We ran HSE06 on the Ti(In)–Mg(In) pair in c-indium oxide (charge +1, spin 1/2, on the In site with 6 O at a mean 2.18 Å and the In site with 6 O at a mean 2.19 Å, about C1 symmetry, nucleus: In with 6 O at 2.10 to 2.48 Å, 4.6 Å from the atom with the most spin) (remark: a lower, rearranged state exists) and found that its NQCC of ¹¹⁵In is -136 MHz, its quadrupolar asymmetry parameter η_Q is 0.80, its atomic spin population (Voronoi partitioning) is 0.001 electrons, its s-orbital spin population in the atom's PAW sphere is -0.003 electrons, its integrated p spin density inside the atomic PAW sphere is -0.001 electrons and its d contribution to the site's PAW-sphere spin magnetisation is 0.004 electrons. We ran ωB97M-V/SMD//B3LYP-D4 with no outer waters on the aqueous equilibrium [Co(C2H7NO)(H2O)4]³⁺ + C2H7NO ⇌ [Co(C2H7NO)2(H2O)2]³⁺ + 2 H2O (ligand, in any protonation state: ethanolamine) (remark: this method missed its lab check; the method's mean absolute error on like measurements is 9.3 log units) and found that its decadic logarithm of the complexation constant at 25 °C is 15.0 and its standard reaction free energy ΔG° at 25 °C is -85.5 kJ/mol. We ran r2SCAN + one-dimensional multiphonon theory with HSE06 coupling on Mg on Si's site next to a vacancy of O in alpha-quartz SiO2 (space group P3221) (net spin 1 μB at charge -1 and 0 μB at charge -2, in a metastable form at charge -2) (remark: the repulsion is overstated; depends on where the coupling is taken; such values missed their lab check badly, and real capture can be far faster) and found that its direct MPE electron capture cross section at room temperature (initial charge -1) is 1.8e-18 cm². When a surface Si atom (bonded to 3 Si, and to Mo of the adsorbate; 0.2 Å below the adsorbate-free surface's top heavy atom; one of 2 alike) beside reacted MoCl5 (split into Cl3Mo (on Si) and 2 × Cl (on Si)) on bare Si(100), with buckled dimers (p(2×2)) (coverage 0.85 per nm²) is calculated with r2SCAN ΔSCF on r2SCAN+rVV10 geometries (remark: its lab check passed, but had no case like this; other products may be lower), the Si 2p3/2 BE (vs. E_vac of the adsorbate-free surface, one-point calibration to experiment) is 103.94 eV, the ΔBE(Si 2p3/2) vs. the substrate peak is -0.30 eV, the initial-state contribution to the Si 2p3/2 core-level shift relative to the substrate peak is -0.13 eV and the final-state contribution to the Si 2p3/2 core-level shift relative to the substrate peak is -0.17 eV. We ran DD-r2SCAN on the H(i)–W(Hf) pair in baddeleyite-type hafnium oxide (overall spin moment 1 μB when the defect charge is +2, 2 μB when it is +1, metastable arrangement when it is +1) (remark: the pair isn't bound at some charges; from an extrapolated curve; such barriers missed their lab check, and real ones can be far lower) and found that its classical e⁻ capture barrier (CCD curve crossing, q_initial = +2) is 0.96 eV. When tin diffusion by exchange with a vacancy in titanium monosilicide (TiSi) (space group Pnma) (on the Si site, paired with a V_Si, axes b < c < a) is calculated with PBEsol on r2SCAN geometries (remark: not checked against measurements), the vacancy–solute binding energy, positive for attraction is 0.60 eV. We ran r2SCAN on an O atom (bonded to 1 Ga and 3 Zn; 3.54 Å from the defect) at interstitial H (charge +1; as a hydroxyl; nearest metals Zn at 2.3 Å, Zn at 2.4 Å, Ga at 2.5 Å, Zn at 2.8 Å and Zn at 3.0 Å) in amorphous gallium-zinc oxide (1:2 Ga:Zn) (remark: such values missed their lab check; a learned potential made the glass; the sign means little, as η is near 1) and found that its ¹⁷O C_Q is 2.12 MHz and its η_Q is 0.97. When the Co(Ge) defect in zincblende GeSi (space group F-43m) (modeled as ordered, uncharged defects at 1E20/cm³, 1 unpaired e⁻ each) is calculated with PBEsol (partly with r2SCAN force constants) + T-matrix and Boltzmann transport (remark: the same calculation in r2SCAN missed its lab check; leaves out scattering by the defect's spin or reorientation; rough, as its electronic state depends on the k-points; the real, disordered material conducts heat much less well), the lattice thermal conductivity κ_L at room temperature in the mass-only approximation for defect scattering is 104 W/mK and the κ_lat at room temperature with the defect modeled as a pure force-constant perturbation is 31.5 W/mK. When an ordered monolayer of the amine C8H19N (R-NH2 → RNH2*, R = octyl) on clean RuAl(110) (5.32 molecules per square nanometre, with 2 in the computational cell) is calculated with rev-vdW-DF2 (remark: not checked against measurements; r2SCAN+rVV10's magnetism here may be an artefact), the ΔE_rxn per molecule (vs uncoated surface + gas, negative if favourable) is -1.50 eV, the ΔE_rxn per unit area (vs uncoated surface + gas, negative if exothermic) is -8.0 eV/nm² and the bare-substrate work function is 4.95 eV. When cubic SrTiO3 (Pm-3m) with a 3.7% Si fraction on the Ti sublattice (6.2×10²⁰ cm⁻³) (periodic dopants in the neutral charge state, lattice vectors of the r2SCAN-relaxed undoped host, spin-orbit effects omitted) is calculated with TASK on r2SCAN geometries (remark: not checked against measurements), the computed E_C − E_V of the undoped host is 2.708 eV and the computed HOMO–LUMO gap of the doped supercell over the sampled k-points is 2.635 eV. When the reaction Si-H + NH3 → Si-NH2 + H2 of one molecule with one Si-H bond in Si-rich a-SiN:H with 13 at.% H (Si52N56H16 model) (at one Si–H bond of length 1.48 Å chosen for a low saddle-point energy, with nearest neighbours 1 H and 3 N for the attacked atom and 1 Si for the leaving atom) is calculated with r2SCAN+rVV10 (remark: this method missed its lab check on reaction energies; the glass is a bond-switching model), the E(reacted glass) + E(gas-phase by-product) − E(pristine glass) − E(gas-phase reactant) is -0.65 eV. When SiCl adsorbed on Si-terminated NbSi2(10-12) precovered with 3.9 N per nm² (1.53 nm² cell) is calculated with r2SCAN+rVV10//rev-vdW-DF2 (remark: the same calculation in rev-vdW-DF2 missed its lab check on clean surfaces; the surface itself rearranges; the layer has a lower arrangement that the search missed; the search may have missed a lower arrangement of the layer), the formation energy w.r.t. SiH4(g) + HCl(g) + H2(g) is -1.52 eV and the adsorption energy relative to that on the clean surface (positive = destabilized) is 0.15 eV.